compound & symmetry & case & experiment & theory & remark & result \\
\hline
Au3 Sb1 Sr4 & I4/mmm, tetragonal & -1% (001) biaxial strain & - & HSE12s+SOC & - & density of electronic states g(E) within roughly 0.2 eV on either side of the Fermi level 0.433 states/eV per atom; strain energy E$_{s}$ 1.518 meV atom⁻¹; half-trace of the in-plane stress tensor (compression negative) -0.839 GPa \\
ordered Sn$_{0.4375}$Ge$_{0.4375}$Si$_{0.125}$ & P3m1, trigonal & -3% (10$\bar{1}$0) biaxial strain & - & r2SCAN & - & strain energy E$_{s}$ 21.81 meV atom⁻¹; half-trace of the in-plane stress tensor (compression negative) -4.308 GPa \\
Al1 La1 O6 Sc1 Y1 & R3, rhombohedral & +1.6% (0001) biaxial strain & - & PBEsol & - & strain along the (0001) plane normal -1.029 % \\
Bi1 Pd2 & Cmc2$_{1}$, orthorhombic & - & - & r2SCAN & - & density of electronic states g(E) within roughly 0.4 eV on either side of the Fermi level 0.350 states/eV per atom; polycrystalline shear modulus in the Voigt-Reuss-Hill approximation 26.60 GPa; Young's modulus (Voigt–Reuss–Hill average) 74.11 GPa; Poisson's ratio ν$_{H}$ in the Hill approximation 0.393; longitudinal wave speed c$_{L}$ in a polycrystal 3.509 km/s; v$_{t}$ (polycrystal) 1.473 km/s \\
B2 Cu1 La2 N2 Rh1 & P$\bar{4}$m2, tetragonal & - & - & r2SCAN & - & V/N 13.8 Å3/atom \\
Nb1 O4 Sc1 & C2/c, monoclinic & - & - & SevenNet-0 (machine-learned potential) & - & bulk modulus B 137 GPa \\
C5FeO5 & C2/c & - & - & r2SCAN+rVV10 & doubtful & hole eff. mass (directional harmonic avg.) 5.971 m_0 \\
O2 Si1 & P2$_{1}$2$_{1}$2$_{1}$, orthorhombic & +2% (010) biaxial strain & unstrained O2 Si1 (phase not stated): band gap 9.0 eV (300 K) & WC & - & calculated bandgap 5.77 eV \\
NiTiO3 & R-3 & R-3 order with 62% unlike pairs & - & r2SCAN & not the ground state & V/N 10.2 Å3/atom \\
Ag1 Au1 Zn2 & P4/mmm, tetragonal & - & - & RPA@r2SCAN & - & formation energy per atom -0.17 eV per atom \\
Heusler MnCo$_{2}$Sn & - & +1.5% (111) biaxial strain & unstrained MnCo2Sn (L2_1, Fm-3m): ordered moment 3.6 μB (for Mn) & BLYP & - & density of electronic states g(E) within roughly 0.2 eV on either side of the Fermi level 0.319 states/eV per atom; average Fermi velocity 5.529 10⁵ m/s; near-E$_{F}$ spin polarization 82.13 %; largest atomic spin magnetic moment 3.131 μB \\
Pt1 S3 Se1 W1 & P3m1, trigonal & - & - & HSE06 & doubtful: it includes the strain energy of another functional's geometry & formation energy per atom -0.38 eV per atom \\